Computed values

## K2ZnSiS4 [No. 82]
mBEEF results
effective mass of electrons: 0.46 m0

## barium molybdate (BaMoO4) [No. 63]
r2SCAN meta-GGA results
effective mass of electrons: 1.42 m0

## Rb4SSe [No. 166]
r2SCAN meta-GGA results
effective mass of electrons: 0.34 m0

## Sb6WO12 [No. 148]
MS0 results
remark: doubtful
effective mass of electrons: 1.18 m0

## Rb4H4TeSSe2 [No. 8]
DFT (PBEsol) results
effective mass of electrons: 0.34 m0

## CsRb2KF4 [No. 44]
r2SCAN meta-GGA results
effective mass of electrons: 0.58 m0

## KTlGeCl6 [No. 216]
mTASK results
effective mass of electrons: 0.80 m0

## Ba4As2ClBr [No. 10]
DFT (PBEsol) results
remark: doubtful
effective mass of electrons: 0.43 m0

## MgY2O4 [Cmcm]
vdW-DF-cx results
effective mass of electrons: 0.93 m0

## Na2InAsI6 [No. 146]
TASK results
effective mass of electrons: 0.51 m0

## K2LiSb [No. 160]
HSEsol results
effective mass of electrons: 0.18 m0

## InGaMo2O8 [No. 164]
DFT-LDA results
effective mass of electrons: 2.20 m0

## PtBr3I [C2/m]
r²SCAN+D3(BJ) results
effective mass of electrons: 0.44 m0

## BeZn2S3 [No. 160]
r2SCAN meta-GGA results
effective mass of electrons: 0.24 m0

## BaTeI [Immm]
r2SCAN meta-GGA results
effective mass of electrons: 0.41 m0

## TlIn4IBr4 [No. 44]
r2SCAN meta-GGA results
remark: doubtful
effective mass of electrons: 0.29 m0